DFT results

Ni5SnO8 (Cmmm) / r2SCAN+U / bulk modulus K 147 GPa
MgNiCu2Sb2 (I212121) / r2SCAN+rVV10 / bulk modulus K 98 GPa
Zr2RuPd2Pb2 (I4/mmm) / r2SCAN / bulk modulus K 71 GPa
monoclinic CsCa2W2ReO12 (#15) / r2SCAN / bulk modulus K 46 GPa